Simulation summary

amorphous Ga-Zn mixed oxide with a molar Ga-to-Zn ratio of 1:1, O atom (bonded to 1 Ga and 3 Zn; to 1 Ga and 2 Zn without the defect; 3.77 Å from the defect) at an O vacancy (charge +2; the missing O was bonded to 2 Ga and 1 Zn; nearest metals Ga at 3.0 Å, Zn at 3.0 Å, Ga at 3.0 Å, Ga at 3.0 Å and Ga at 3.7 Å) by r²SCAN (remark: not checked against measurements; a learned potential made the glass; includes a lasting rearrangement of the glass; without the cell's charged background, about 0.2 eV higher per unit of positive charge; with the core hole its sign may differ) → ΔE_B(O 1s, initial state) with respect to the pristine-film O average 0.50 eV, initial-state oxygen 1s core-electron binding energy minus that of the same atom without the defect 0.56 eV
amorphous In-Ga oxide (In:Ga = 3:1), O atom (bonded to 4 In; 3.90 Å from the defect) at an O vacancy (charge 0; the missing O was bonded to 4 In; nearest metals In at 1.5 Å, In at 2.2 Å, In at 2.2 Å, In at 2.5 Å and In at 3.7 Å) by r²SCAN (remark: not checked against measurements; a learned potential made the glass; with the core hole its sign may differ) → ΔE_B(O 1s, initial state) with respect to the pristine-film O average 0.01 eV, initial-state oxygen 1s core-electron binding energy minus that of the same atom without the defect 0.00 eV
a-In–Ga–Zn–O with cation ratio In:Ga:Zn = 1:4:1, O atom (bonded to 1 In, 2 Ga and 1 Zn; 3.16 Å from the defect) at an O vacancy (charge 0; the missing O was bonded to 3 In and 1 Ga; nearest metals Ga at 1.6 Å, In at 1.8 Å, In at 2.6 Å, In at 2.7 Å and Ga at 3.2 Å) by r²SCAN (remark: not checked against measurements; a learned potential made the glass; with the core hole its sign may differ) → ΔE_B(O 1s, initial state) with respect to the pristine-film O average 0.29 eV, initial-state oxygen 1s core-electron binding energy minus that of the same atom without the defect 0.06 eV
amorphous In-Zn mixed oxide with a molar In-to-Zn ratio of 1:2, O atom (bonded to 2 In and 2 Zn; 3.88 Å from the defect) at interstitial H (charge -1; as H on metal; nearest metals Zn at 1.6 Å, In at 2.2 Å, Zn at 2.4 Å, Zn at 3.1 Å and In at 3.3 Å) by r²SCAN (remark: not checked against measurements; a learned potential made the glass; usually not the lowest form at this charge; without the cell's charged background, about 0.2 eV higher per unit of positive charge; with the core hole its sign may differ) → ΔE_B(O 1s, initial state) with respect to the pristine-film O average -0.27 eV, initial-state oxygen 1s core-electron binding energy minus that of the same atom without the defect -0.04 eV
amorphous In-Ga mixed oxide with a molar In-to-Ga ratio of 2:1, O atom (bonded to 3 In and 1 Ga; 3.82 Å from the defect) at an O vacancy (charge 0; the missing O was bonded to 1 In and 2 Ga; nearest metals Ga at 1.7 Å, Ga at 2.0 Å, In at 2.4 Å, In at 2.9 Å and Ga at 3.7 Å) by r²SCAN (remark: not checked against measurements; a learned potential made the glass; it may ionize in a larger cell; with the core hole its sign may differ) → ΔE_B(O 1s, initial state) with respect to the pristine-film O average 0.24 eV, initial-state oxygen 1s core-electron binding energy minus that of the same atom without the defect 0.26 eV
a-In–Ga–Zn–O with cation ratio In:Ga:Zn = 2:3:1, O atom (bonded to 2 Ga and 1 Zn; 3.62 Å from the defect) at an O vacancy (charge 0; the missing O was bonded to 3 In; nearest metals In at 1.8 Å, In at 2.0 Å, In at 2.5 Å, Zn at 3.4 Å and Ga at 3.5 Å) by r²SCAN (remark: not checked against measurements; a learned potential made the glass; with the core hole its sign may differ) → ΔE_B(O 1s, initial state) with respect to the pristine-film O average 0.10 eV, initial-state oxygen 1s core-electron binding energy minus that of the same atom without the defect 0.09 eV
a-In–Ga–Zn–O with cation ratio In:Ga:Zn = 2:1:2, O atom (bonded to 2 In, 1 Ga and 1 Zn; to 2 In and 1 Ga without the defect; 2.48 Å from the defect) at an O vacancy holding two H (charge 0; as two H on metals; the missing O was bonded to 1 In, 1 Ga and 1 Zn; nearest metals Ga at 1.7 Å, Zn at 2.1 Å, In at 2.2 Å, Zn at 3.4 Å and Ga at 3.5 Å) by r²SCAN (remark: not checked against measurements; a learned potential made the glass; with the core hole its sign may differ) → ΔE_B(O 1s, initial state) with respect to the pristine-film O average 0.24 eV, initial-state oxygen 1s core-electron binding energy minus that of the same atom without the defect -0.10 eV
amorphous In-Ga-Zn oxide (In:Ga:Zn = 1:2:1), O atom (bonded to 2 Ga and 1 Zn; 3.68 Å from the defect) at an O vacancy holding two H (charge +2; as one H on metal and a hydroxyl; the missing O was bonded to 2 Ga and 1 Zn; nearest metals Ga at 1.6 Å, Zn at 2.7 Å, Ga at 2.8 Å, Ga at 2.8 Å and Ga at 3.1 Å) by r²SCAN (remark: not checked against measurements; a learned potential made the glass; without the cell's charged background, about 0.2 eV higher per unit of positive charge; with the core hole its sign may differ) → ΔE_B(O 1s, initial state) with respect to the pristine-film O average 0.00 eV, initial-state oxygen 1s core-electron binding energy minus that of the same atom without the defect 0.43 eV
amorphous Ga-Zn mixed oxide with a molar Ga-to-Zn ratio of 1:2, O atom (bonded to 2 Ga and 1 Zn; 3.73 Å from the defect) at an O vacancy holding one H (charge -1; as H on metal; the missing O was bonded to 1 Ga and 3 Zn; nearest metals Ga at 1.7 Å, Zn at 1.9 Å, Zn at 2.1 Å, Zn at 2.3 Å and Ga at 3.5 Å) by r²SCAN (remark: not checked against measurements; a learned potential made the glass; metals trap two of the electrons, and in HSE06 such forms are almost never as stable as charge +1; without the cell's charged background, about 0.2 eV higher per unit of positive charge; with the core hole its sign may differ) → ΔE_B(O 1s, initial state) with respect to the pristine-film O average 0.33 eV, initial-state oxygen 1s core-electron binding energy minus that of the same atom without the defect -0.20 eV
a-In–Ga–Zn–O with cation ratio In:Ga:Zn = 3:2:1, O atom (bonded to 1 In, 1 Ga and 2 Zn; to 1 Ga and 2 Zn without the defect; 2.70 Å from the defect) at an O vacancy holding one H (charge +1; as H on metal; the missing O was bonded to 2 In, 1 Ga and 1 Zn; nearest metals In at 2.0 Å, In at 2.1 Å, Ga at 2.7 Å, Zn at 2.9 Å and Zn at 3.0 Å) by r²SCAN (remark: not checked against measurements; a learned potential made the glass; without the cell's charged background, about 0.2 eV higher per unit of positive charge; with the core hole its sign may differ) → ΔE_B(O 1s, initial state) with respect to the pristine-film O average -0.01 eV, initial-state oxygen 1s core-electron binding energy minus that of the same atom without the defect 0.21 eV
amorphous Ga-Zn mixed oxide with a molar Ga-to-Zn ratio of 2:1, O atom (bonded to 2 Ga and 1 Zn; to 2 Ga and 2 Zn without the defect; 2.99 Å from the defect) at an O vacancy holding one H (charge +1; as H on metal; the missing O was bonded to 2 Ga and 2 Zn; nearest metals Ga at 1.7 Å, Ga at 2.2 Å, Zn at 2.5 Å, Zn at 2.5 Å and Zn at 2.9 Å) by r²SCAN (remark: not checked against measurements; a learned potential made the glass; without the cell's charged background, about 0.2 eV higher per unit of positive charge; with the core hole its sign may differ) → ΔE_B(O 1s, initial state) with respect to the pristine-film O average -0.25 eV, initial-state oxygen 1s core-electron binding energy minus that of the same atom without the defect 0.14 eV
a-In–Ga–Zn–O with cation ratio In:Ga:Zn = 4:1:1, O atom (bonded to 3 In and 1 Zn; 2.49 Å from the defect) at an O vacancy with one H 4.2 Å away (charge -1; as H on metal; the missing O was bonded to 1 In and 2 Ga; the metals nearest to the vacant site are Zn at 1.7 Å, In at 1.8 Å, In at 2.3 Å, In at 2.4 Å and Ga at 3.5 Å) by r²SCAN (remark: not checked against measurements; a learned potential made the glass; metals trap two of the electrons, and in HSE06 such forms are almost never as stable as charge +1; without the cell's charged background, about 0.2 eV higher per unit of positive charge; with the core hole its sign may differ) → ΔE_B(O 1s, initial state) with respect to the pristine-film O average 0.36 eV, initial-state oxygen 1s core-electron binding energy minus that of the same atom without the defect 0.26 eV